DFT results

Calculations on BeCdSSe in P3m1, trigonal (-2.25% biaxial strain in the (0001) plane) with GW (G0W0@PBE) yield a computed direct band gap of 1.691 eV.

Calculations on cubic strontium difluoride in Fm-3m, cubic (-2.4% biaxial strain in the (001) plane) with PBEsol yield a computed direct band gap of 6.995 eV.

Calculations on barium tritelluride in P-421m, tetragonal with SCAN (remark: doubtful: this method may have relaxed the cell to another structure than the given one) yield a computed direct band gap of 1.150 eV.

With vdW-DF-C09, we obtain for PbAg2S2 in P-3m1 a computed direct band gap of 0.392 eV.

Calculations on PbCl2-type barium diiodide with HSE06@PBE yield a computed direct band gap of 4.115 eV.

Calculations on B2AsSb in R3m, rhombohedral with PBE yield a computed direct band gap of 1.431 eV.

Calculations on cesium strontium chloride in Pm-3m, cubic (on the lattice of CsCdCl3) with PBEsol+D3 yield a computed direct band gap of 5.567 eV.

Calculations on NaTaN2 in R-3m, rhombohedral (-2.4% biaxial strain in the (11-20) plane, other dimensions held) with HSE06@PBE yield a computed direct band gap of 3.010 eV.

Calculations on WZ aluminium arsenide with PBEsol yield a computed direct band gap of 1.685 eV. When AlAs (zincblende, F-43m) is measured, the smallest direct gap is 3.14 eV (300 K, transmission).

With GW (G0W0@PBE), we obtain for rocksalt magnesium selenide a computed direct band gap of 3.931 eV. Experimentally, MgSe (zinc blende, F-43m) has a band gap of 4.05 eV (300 K).

Calculations on HgBe2S3 in P3m1, trigonal with PBEsol yield a computed direct band gap of 1.105 eV.

With PBE0@PBE, we obtain for ordered Ge0.5Si0.5C in R3m, rhombohedral (+1% biaxial strain in the (0001) plane) a computed direct band gap of 3.581 eV.